HSE06 hybrid DFT predicts that cubic ZnNa2F4 (space group Fd-3m, No. 227) has a calculated least direct gap of 7.23 eV.

HSE06 hybrid DFT gives monoclinic Au2AsP2 (space group C2/m, No. 12) a calculated least direct gap of 0.52 eV and a calculated band gap with spin-orbit coupling of 0.00 eV.

a photovoltaic cell's simulation (drift-diffusion, with r²SCANh's gap and AMSET on r²SCAN's bands) gives monoclinic Al5In6Cu12TlS24 (space group C2, No. 5) (light: sun, lifetime: 1, gap: own, bands: semilocal) a cell efficiency in sunlight of 17.6 %, an open-circuit voltage in sunlight of 0.83 V, a short-circuit current per watt in sunlight of 269 mA/W and a fill factor in sunlight of 79 %.

r2SCAN meta-GGA predicts that rhombohedral W2Sc2C3N (space group R-3m, No. 166) has a volume of 11 Å³ per atom.

r2SCAN meta-GGA predicts that orthorhombic CeB (space group Cmcm, No. 63) (non-spin-polarized) has a density of 6.49 g/cm³, a cohesive energy of 5.41 eV/atom and a states at Fermi level of 1.731 per eV per atom.

MS2 gives Pt3CuBe4 (space group Im-3m) a net magnetic moment of 0.0 μB per atom.

r²SCAN+rVV10 predicts that rhombohedral Sn12RbTe12I (space group R-3, No. 148) has a shear modulus of 22 GPa and a Young's modulus of 54 GPa.

r²SCAN, with faces that a learned potential relaxed and DFT didn't predicts that rhombohedral V4Mg2B9 (space group R-3m, No. 166) has a formation energy of a 5 nm particle, from slabs that a learned potential relaxed and DFT didn't of -0.488 eV per atom.

r²SCAN+rVV10 gives the (011) face of chalcocyanite (CuSO4) a semilocal ionisation energy of 7.57 eV and a semilocal electron affinity of 6.45 eV.

r2SCAN meta-GGA predicts that Na4CaOs3O12 (space group P3) has a shear modulus of 38 GPa and a Young's modulus of 96 GPa.

DFT (PBEsol) gives the (031) face of orthorhombic LuCa5Ge3 (space group Imm2, No. 44) a surface energy of 0.6 J/m².

r2SCAN meta-GGA gives monoclinic La11Se8S8 (space group C2, No. 5) a density of 5.58 g/cm³, a cohesive energy of 5.63 eV/atom and a states at Fermi level of 0.325 per eV per atom.

r2SCAN meta-GGA predicts that HP-Bi2O3 has a calculated band gap of 2.1 eV. In the lab, Bi2O3 (phase not stated) shows a band gap of 2.8 eV (n-type electrode).

r2SCAN meta-GGA gives sulvanite-type Cu3TaSe4 (space group P-43m) a density of 6.30 g/cm³, an energy above competing phases of -91 meV/atom and a cohesive energy of 4.31 eV/atom.

HSE06 hybrid DFT predicts that rhombohedral Sb2TeSe2 (space group R-3m, No. 166) has a calculated least direct gap of 0.76 eV and a calculated band gap with spin-orbit coupling of 0.51 eV.

RPBE predicts that the (001) face of tetragonal NiYSb2 (space group P4/nmm, No. 129) has an adsorption energy of whole CO in RPBE of -0.10 eV.